DFT results

[RPBE] an O dangling bond (backed by one Si) near the interface of SiO2 on Si(001), 3.8 Å into the amorphous SiO2 from interface 1, total charge 0, reaction: O-H → bare O + H on a nearby anion (remark: one path at one site in one model; not checked against measurements): reaction energy = 2.10 eV
[r2SCAN meta-GGA] (110)-oriented Si with a HfO2/SiO2 stack on top, Si dangling bond (backed by three Si, a centre of the Pb family) near the interface, 0.7 Å into the Si from interface 1, the upper (110) face of Si against SiO2, total charge 0, reaction: Si• + H2 → Si-H + H (remark: one path at one site in one model; the end was held apart, and is no minimum; the same calculation in HSE06 missed its lab check): reaction energy = 1.04 eV
[HISS] regular As-As bond near the Al2O3/As-terminated In0.5Ga0.5As(001) interface, 1.2 Å into the In0.5Ga0.5As from interface 1, the upper As-terminated (001) face of In0.5Ga0.5As against Al2O3, total charge +1, reaction: among the atoms of As-H-As, a step that breaks As-As and As-H and forms As-As, O-H and Al-O (remark: one path at one site in one model; the products have a lower arrangement; not checked against measurements): reaction energy = 2.32 eV
[HSE06 hybrid DFT] threefold-coordinated Si with two C and one N neighbours and an unpaired dangling bond, near the nitrided SiO₂/4H-SiC(11-20) interface, 0.6 Å into the 4H-SiC from interface 1, total charge 0, reaction: Si-H + NH3 → Si-NH2 + H2 (remark: one path at one site in one model; not checked against measurements): reaction energy = -0.64 eV